Calculated properties

Compound & Symmetry & Theory & Calculated energy band gap [eV] \\
\hline
ZnSrNCl & Cm & vdW-DF-cx & 1.56 \\